Calculated properties

## HfZrV6Ge4 [Amm2], on the lattice of HfZrTi6Ge4
optB88-vdW results
calculated band gap: 0.00 eV

## U3Si [I4/mmm]
HSE06 hybrid DFT results
calculated band gap: 0.00 eV
measured: U3Si (phase not stated): band gap = 0 eV (metallic, no gap)

## CdMgSeTe [R3m], (101̄0) plane strained biaxially by -2%
evGW0@PBEsol results
calculated band gap: 1.93 eV

## Ti₇HfO₁₆ [P1], -2% uniaxial deformation along [001]
r2SCAN meta-GGA results
calculated band gap: 2.77 eV

## CB4Cl6O [R3m], at 1 GPa
evGW0@PBEsol results
calculated band gap: 7.04 eV

## SrGaSiH [P3m1], +2.4% biaxial strain in the (10-10) plane
HSE06 hybrid DFT results
calculated band gap: 0.87 eV

## Li₂IrAl [I4/mmm]
r2SCAN meta-GGA results
calculated band gap: 0.00 eV

## SnMg₇ [P6̄m2]
HSE06 hybrid DFT results
calculated band gap: 0.00 eV